Calculated properties

* MFM capacitor at 0 V (ferroelectric: Pca21 HfO2 (001), both electrodes: Co-terminated CoSi2 (001)), 8 cation planes thick, fluorite-type CoSi2 strained to fit the film, abrupt single-domain model, polarization counted from cubic fluorite, polarized from bottom to top, with one O moved from the film's outermost layer into the electrode at the top interface, one per 52 Å², neutral cell: RPBE on r²SCAN+rVV10 geometries (remark: the same calculation in r2SCAN+rVV10 missed its lab check; the electrode is strained by up to 5.6%) energy to transfer that O atom into the electrode 3.14 eV
* short-circuited Ti(0001)/Hf0.5Zr0.5O2(001)/Ti(0001) capacitor with a polar Pca2_1 film, 8 cation planes thick, ordered alloy, hcp Ti strained to fit the film, abrupt single-domain model, polarization counted from cubic fluorite, polarized from bottom to top, with one O moved from the film's outermost layer into the electrode at the bottom interface, one per 79 Å², neutral cell: spin-polarized r²SCAN+rVV10 on geometries relaxed without spin (remark: the same calculation in r2SCAN+rVV10 missed its lab check; the film became distorted at an interface) energy to transfer that O atom into the electrode 0.21 eV
* short-circuited metal-ferroelectric-metal capacitor with (001)-oriented Pca21 ZrO2 and CoAl(110) electrodes, 8 cation planes thick, CsCl-type CoAl strained to fit the film, abrupt single-domain model, polarization counted from cubic fluorite, polarized from bottom to top, with one O moved from the film's outermost layer into the electrode at the bottom interface, one per 80 Å², neutral cell: spin-polarized r²SCAN+rVV10 on geometries relaxed without spin (remark: the same calculation in r2SCAN+rVV10 missed its lab check; the electrode is strained by up to 6.5%; an energy is sensitive to spin) energy to transfer that O atom into the electrode 2.79 eV